Computed values

Crystal & Space group & Case & Functional & Remark & Result \\
\hline
platinum monosilicide & Pnma & MnP-type structure, axes b < a < c, in shear on (010) along [001], other stresses relaxed & RPBE & not checked against measurements; in r2SCAN the structure is unstable, or nearly so, even before it's strained; earlier instabilities weren't tested & engineering shear strain at the peak stress 15.8 % \\
Si$_3$Ge (P-4m2) doped with tin to 3.8×10²⁰ cm⁻³ (1.04% of the silicon sites) & - & ordered alloy, periodic array of neutral dopants, site beside 2 Si and 2 Ge, at the undoped r2SCAN lattice, site symmetry mm2, no spin-orbit coupling & LAK on r2SCAN geometries & not checked against measurements; another form is close in energy, and other methods may prefer it & shift of the valence band edge on doping (aligned at the host's cores) 0.024 eV; spectral weight kept by the valence band edge 98 %; share of the valence band edge on Sn 2.5 %; shift of the conduction band edge on doping (aligned at the host's cores) -0.001 eV; spectral weight kept by the conduction band edge 99 %; share of the conduction band edge on Sn 0.8 % \\
Ru substituting for Al at the Σ3 (111)[1-10] symmetric tilt grain boundary in CsCl-type NiAl & - & 1.76 solute atoms per nm² & DFT (PBEsol) & not checked against measurements & segregation energy from the same sort of site in bulk NiAl (negative if bound) (most stable site) -0.54 eV \\
one S atom on free-standing monolayer 1H-WS2 with two S vacancies, one in each face and as close as they can be & - & - & HSE06-D3(BJ) on r2SCAN+rVV10 geometries & r2SCAN+rVV10 missed the one such barrier measured; bonds of the sheet break open; changing places with one of the sheet's atoms may be far easier; partly strain, at r2SCAN+rVV10's lattice constant & energy relative to the free atom (at the transition state for passing through) -3.23 eV; energy relative to an adatom on the pristine sheet (at the transition state for passing through) -1.30 eV \\
beta-trisilicon tetranitride & P6$_3$/m & sodium interstitial defect (Na$_{\mathrm{i}}$), charge +1, no free-carrier scattering, averaged over directions & HSE06 (partly with r2SCAN force constants) + T-matrix and Boltzmann transport & the same calculation in r2SCAN missed its lab check on dopants that give free carriers; the defect's scattering is probably a little low; this method makes the pure crystal's conductivity far too high; rough, as an atom is too loosely held to be harmonic & lattice thermal conductivity at 300 K (1e17 defects/cm³) 204 W/(m K); lattice thermal conductivity at 300 K (1e18 defects/cm³) 203 W/(m K); lattice thermal conductivity at 300 K (1e19 defects/cm³) 195 W/(m K); lattice thermal conductivity at 300 K (1e20 defects/cm³) 150 W/(m K); lattice thermal conductivity at 300 K (1e21 defects/cm³) 68.5 W/(m K) \\
IrAl & Pm$\bar{3}$m & vacancy-mediated migration of ruthenium, starting from Ru on Al's site and a vacancy of Al, whose lowest pair has Ru moved to Ir's site & optB86b-vdW on r2SCAN geometries & the same calculation in r2SCAN missed its lab check; an upper bound & activation energy of diffusion at a fixed vacancy concentration 1.86 eV \\
third transition state in the aqueous cleavage of the Ta-O bond of TaO(OH)$_2$-OTaO(OH)$_2$ (a cluster model of Ta$_2$O$_5$) by HF$_2$⁻ with NH$_4$⁺ & - & 3 further explicit waters, etchant at 1 mol/L, its parts already together, a path on which the metal first binds the new group; at this point: 2 H transfers & B3LYP-D4/C-PCM & - & Ta-O distance (bond to the leaving group) 1.997 Å; magnitude of the imaginary frequency 750 cm-1 \\
loss of NiPr$_2$ from TaCl$_4$(NiPr$_2$) to give TaCl$_4$ in the gas phase & - & - & ωB97M-V//ωB97X-D3(BJ) & not checked against measurements & bond dissociation energy at 0 K 3.20 eV \\
wurtzite gallium mononitride & P6$_3$mc & calcium–lithium defect pair (Ca$_{\mathrm{Ga}}$–Li$_{\mathrm{Ga}}$), charge -2, spin 1/2, about Cs symmetry & HSE06 hybrid DFT & - & net spin on all the Ca atoms 0.04 electrons; net spin on all the Ga atoms -0.01 electrons; net spin on all the Li atoms 0.00 electrons; net spin on all the N atoms 0.96 electrons \\
amorphous In-Zn oxide (In:Zn = 1:2) & - & O atom (bonded to 4 Zn; 3.51 Å from the defect) at an O vacancy with one H 2.5 Å away (charge -1; as H on metal; the missing O was bonded to 1 In and 3 Zn; the metals nearest to the vacant site are In at 1.6 Å, Zn at 1.8 Å, Zn at 1.8 Å, Zn at 2.1 Å and In at 3.4 Å) & HSE06 on r2SCAN geometries & such values missed their lab check; a learned potential made the glass; it may ionize in a larger cell; metals trap two of the electrons, and in HSE06 such forms are almost never as stable as charge +1 & quadrupole coupling C_Q of ¹⁷O -2.61 MHz \\
splitting of surface-bound SiH$_3$CH$_3$ into adsorbed SiH$_2$CH$_3$ and one hydrogen adatom on the silicon-terminated (111) face of NiSi$_2$ precovered with 9.5 chlorine atoms per square nanometer & - & 1.15 nm² cell & harmonic transition-state theory on optB88-vdW//rev-vdW-DF2 & the same calculation in rev-vdW-DF2 missed its lab check on clean surfaces' barriers; the surface itself rearranges; the layer rearranges into a higher form than its reference, and a lower one may exist & log10 of the forward rate constant in s⁻¹ (200 °C) -7.2; log10 of the forward rate constant in s⁻¹ (300 °C) -4.0; log10 of the forward rate constant in s⁻¹ (400 °C) -1.8; log10 of the backward rate constant in s⁻¹ (300 °C, per site at unit coverages) 4.5; log10 of the reaction probability per collision from the gas (300 °C, if the layer doesn't block it) -16.1 \\
rutile titanium(IV) oxide & - & iridium on the titanium site (Ir$_{\mathrm{Ti}}$), charge +3, spin 1, about D2h symmetry, nucleus: Ti with 6 O at 1.84 to 2.10 Å, 3.08 Å from the atom with the most spin, mean of 2 alike & r2SCAN on HSE06 geometries & not checked against measurements; the ground state is unsure & quadrupole coupling eQVzz/h of ⁴⁷Ti 11.9 MHz \\
hydrogen-covered germanium (111) surface & - & reaction Si2Cl6(g) + H* → SiCl3* + SiHCl3(g) (exchange with a surface group; the two bonds swap partners) at a surface Ge atom, 1.25 nm² cell & transition-state theory on rev-vdW-DF2//r2SCAN+rVV10 & not checked against measurements & log10 of the rate of crossing the barrier in s⁻¹ (from the gas at 1 Torr, per free site, 300 °C) -13.9; log10 of the rate of crossing the barrier in s⁻¹ (from the gas at 1 Torr, per free site, 400 °C) -11.7; log10 of the rate of crossing the barrier in s⁻¹ (from the gas at 1 Torr, per free site, 500 °C) -10.0; log10 of the rate constant of crossing the barrier in s⁻¹ (from the adsorbed state, 300 °C) -4.2; log10 of the rate constant of crossing the barrier in s⁻¹ (from the adsorbed state, 400 °C) -1.7; log10 of the rate constant of crossing the barrier in s⁻¹ (from the adsorbed state, 500 °C) 0.1 \\
one Nb atom on a substrate-free 1T-TiS$_2$ single layer with an isolated S vacancy in the upper atomic plane of S & - & - & r2SCAN+rVV10 & this method missed its lab check; a lower state that displaces an atom of the sheet isn't counted; a site away from the opening is lower & binding energy (at its deepest site, against the free atom, positive if bound) 5.50 eV; energy relative to bulk Nb (at its deepest site) 1.26 eV; energy relative to an adatom on the pristine sheet (at its deepest site) 0.10 eV \\
TiSi2 & Fddd & Sb on Si's site & r2SCAN meta-GGA & not checked against measurements & solution energy (against bulk Sb and bulk Si) 1.11 eV \\
W(110) (clean surface) & - & ordered monolayer of the phosphonic acid C6H2F5O3P (R-PO(OH)2 → RPO3H* + ½ H2, R = pentafluorophenyl) & rev-vdW-DF2 & not checked against measurements; a small difference, which magnifies errors & reaction energy per added molecule (on going from 2.83 to 3.54 per nm², negative if favourable) -3.4 eV; reaction energy per added molecule (on going from 3.54 to 4.04 per nm², negative if favourable) -4.1 eV \\
gaseous TeHEt & - & name: ethylhydridotellurium & binary-encounter-Bethe (BEB) theory on G0W0 levels//ωB97X-D3(BJ) & this method missed its lab check & peak total electron-impact ionization cross section 12.2 Å² \\
amorphous HfOF2 & - & reaction Hf* + F* + HCOOH(g) → Hf(HCOO)* + HF(g) at a top Hf atom (originally bonded to 6 F), 1.39 nm² cell & r2SCAN+rVV10 & not checked against measurements; one site of one small amorphous model & reaction energy of the ligand's uptake -0.35 eV \\
6-layer WS$_2$ in AbA BcB CaC BcB CaC AbA stacking & - & sites lettered from the bottom, anions in capitals & r2SCAN+rVV10 & not checked against measurements & mean electrostatic potential at layer 2's atoms minus layer 1's (from the bottom) -46.4 mV; electron transfer upward from layer 1 to layer 2 1.64 ×10¹² cm⁻²; mean electrostatic potential at layer 3's atoms minus layer 2's (from the bottom) -54.3 mV; electron transfer upward from layer 2 to layer 3 1.71 ×10¹² cm⁻²; mean electrostatic potential at layer 4's atoms minus layer 3's (from the bottom) 54.6 mV; electron transfer upward from layer 3 to layer 4 -1.74 ×10¹² cm⁻² \\
amorphous Ga-Zn oxide (Ga:Zn = 1:5) & - & O atom (of a hydroxyl; neighbours Zn at 2.01 Å (which has 4 O), Zn at 2.05 Å (4 O), Zn at 2.16 Å (4 O); H at 1.002 Å; 1.0 Å from the defect) at interstitial H (charge +1; as a hydroxyl; nearest metals Zn at 2.3 Å, Zn at 2.3 Å, Zn at 2.4 Å, Zn at 2.6 Å and Zn at 2.9 Å), 1 eV broadening, energy scale calibrated to ZnO's measured peak & LAK with a full core hole on r2SCAN geometries & not checked against measurements; a learned potential made the glass & peak cross-section of the O K-edge absorption (1st of 3 peaks) 1.05 Mb; peak cross-section of the O K-edge absorption (2nd of 3 peaks) 1.48 Mb; peak cross-section of the O K-edge absorption (3rd of 3 peaks) 0.35 Mb \\
H interstitial near the amorphous La$_2$O$_3$/amorphous SiO$_2$ interface & - & 1.6 Å into the amorphous La2O3 from interface 2, bonded to 1 La + 1 O at charge +1, bonded to 4 La at charge -1 & HSE06 hybrid DFT & one site in one model; its depth differs with its charge & net spin moment (charge state -1) 0.00 μB; length of the H atom's shortest bond, to La (charge state -1) 2.241 Å; intrinsic atomic orbital (IAO) charge of the H atom (charge state -1) -0.19 e \\
tantalum heminitride & P$\bar{3}$1m & diffusion of interstitial helium & r2SCAN+rVV10 on rescaled r2SCAN geometries & not checked against measurements; reaching this path from the most stable site may cost more & migration barrier for diffusion within the (001) plane (without zero-point energy) 0.36 eV; migration barrier for diffusion within the (001) plane (with zero-point energy from r2SCAN) 0.32 eV \\
gaseous COCl2 & - & name: carbonyl chloride & binary-encounter-Bethe (BEB) theory on G0W0 levels//ωB97X-D3(BJ) & not checked against measurements & total electron-impact ionization cross section at 100 eV 9.14 Å²; total electron-impact ionization cross section at 200 eV 7.38 Å²; total electron-impact ionization cross section at 500 eV 4.38 Å²; total electron-impact ionization cross section at 1000 eV 2.66 Å² \\
atomic Co incorporated interstitially in a-C:H ([H] = 36 at.%) & - & charge +1, mean over cells' lowest sites & r2SCAN meta-GGA & this method missed its lab check; the glass is a bond-switching model & distance from Co to its nearest atom 1.93 Å \\
cubic lanthanum(III) oxide & - & silver interstitial defect (Ag$_{\mathrm{i}}$) & DD-RSH-CAM & a lower state may be missing; the carriers may be the host's own; a charge may not be stable; this method missed its lab check on levels & zero phonon line (electron capture at charge +2) 4.71 eV; relaxation energy (electron capture at charge +2) 1.46 eV; emission peak if radiative (electron capture at charge +2) 3.25 eV; emission width at 300 K (electron capture at charge +2) 0.73 eV \\
aqueous Si-Ge scission with F⁻ as the etching species (Si(OH)$_2$F-GeH$_3$ cluster for SiGe) & - & 3 further explicit waters, etchant at 1 mol/L, associative path & ωB97M-V/SMD//B3LYP-D4 & this method missed its lab check; ωB97M-V's barriers for Ge and SiGe are far above those from measured etch rates & gas-phase electronic part of the Gibbs energy barrier at 25 °C -133.9 kJ/mol; continuum solvation part of the Gibbs energy barrier at 25 °C 96.6 kJ/mol; zero-point part of the Gibbs energy barrier at 25 °C 9.5 kJ/mol; thermal enthalpy part of the Gibbs energy barrier at 25 °C -3.7 kJ/mol; entropic (-TΔS) part of the Gibbs energy barrier at 25 °C 62.4 kJ/mol \\
amorphous In-Ga-Zn-O (In:Ga:Zn = 1:2:1) & - & Zn atom (bonded to 4 O at 1.92 to 2.03 Å), defect-free, quenched sample 8 & r2SCAN meta-GGA & such values missed their lab check; a learned potential made the glass; the sign means little, as η is near 1 & quadrupole coupling C_Q of ⁶⁷Zn -17.2 MHz; field-gradient asymmetry η 0.94 \\
N(CH$_3$)$_3$ on the (101) face of Al/Cu-terminated θ-CuAl$_2$ & - & - & rev-vdW-DF2 & - & zero-point energy change on adsorption 0.06 eV; net Bader charge on the adsorbate -0.09 e; work function change on adsorption (one adsorbate per 1.41 nm²) -0.92 eV; highest harmonic wavenumber of the adsorbate 3035 cm-1 \\
carborundum & P6$_3$mc & O_C at a 90° C-core Shockley partial on the (0001) basal plane, 4H polytype, Burgers vector 1/3⟨1-100⟩, line along ⟨11-20⟩, glide plane (0001), core structure: glide set, with the single-period reconstruction, one defect per 12.3 Å of line & HSE06 on r2SCAN geometries & the same calculation in r2SCAN missed its lab check in Si; the clean core has a lower form, which was corrected for & binding energy to the dislocation (positive if they attract, Fermi level 0.51 eV above the valence band) 0.87 eV; binding energy to the dislocation (positive if they attract, Fermi level 2.61 eV above the valence band) 4.30 eV \\
clean AlN(11$\bar{2}$0) surface & - & reaction PH3(g) → PH2* + H* (dissociative adsorption; PH2 goes to the Al atom and H to the N atom) at two bonded surface atoms (bare Al and bare N), 1.07 nm² cell & HSE06-D3(BJ)//r2SCAN+rVV10 & r2SCAN+rVV10 missed its lab check on barriers & activation barrier (from the adsorbed state) 1.20 eV; transition-state energy (relative to the separated reactants) 0.03 eV; reverse barrier 1.59 eV \\
HfZrO4 & Pc & F on O's site next to Ti on Hf's site, an ordered alloy, in its lowest form at each charge & HSE06 hybrid DFT & the supercell may bias an open shell's anisotropy; its two charges lie on unlike sites or axes; not checked against measurements & transition level above the valence band top at a hydrostatic volume change of -1.5% (+1/0) 3.426 eV; transition level above the valence band top at a hydrostatic volume change of +1.5% (+1/0) 3.328 eV; transition level above the valence band top at -2% biaxial strain in the (001) plane (+1/0) 3.435 eV; transition level above the valence band top at +2% biaxial strain in the (001) plane (+1/0) 3.351 eV; transition level above the valence band top at -1% strain under uniaxial stress along [100] (+1/0) 3.342 eV; transition level above the valence band top at +1% strain under uniaxial stress along [100] (+1/0) 3.405 eV \\
adsorbate-free Ru (0001) facet & - & Si atom (in Cl3Si; bonded to 3 Cl, and to Ru of the surface) of the adsorbed product of the step SiCl4 → SiCl3* + Cl*, coverage 0.99 per nm² & RPBE ΔSCF on r2SCAN+rVV10 geometries & its lab check passed, but had no case like this; the product may have lower forms & core-level Si 2p3/2 binding energy (from the Fermi level, calibrated to one measured line) 101.31 eV \\